DFT results

SevenNet-0 (machine-learned potential) predicts that EuRbSe2 (R-3m, No. 166) has an elastic stiffness coefficient c44 of 14.43 GPa, a ν_VRH of 0.312, a longitudinal sound speed in the polycrystalline material of 2.991 km s⁻¹, a S-wave velocity of the polycrystalline material of 1.564 km s⁻¹ and a θD from elastic constants of 161.9 K.